Crystal & Space group & System & Functional & Remark & Result \\
\hline
Co$_{3}$PdTe$_{4}$ & P2/m, #10 & - & MACE-MPA-0 (machine-learned potential) & - & cell volume per atom 19.0 Å³/atom \\
HfZrP$_{2}$F$_{2}$ & - & two-dimensional (2D) nanosheet & GGA-PBE & doubtful & electron effective mass 0.51 m₀ \\
Mo$_{4}$S$_{3}$Se$_{4}$Te & P3m1, #156 & - & GFN1-xTB (tight binding) & doubtful: it relaxed to a cell whose proportions differ from the given one's by over 8% & lowest zone-centre optic mode frequency (negative when imaginary) 13.73 cm⁻¹ \\
Ga$_{2}$AlB$_{3}$N$_{6}$ & Amm2, #38 & - & HSE06@PBE & - & calculated min. direct gap 3.530 eV \\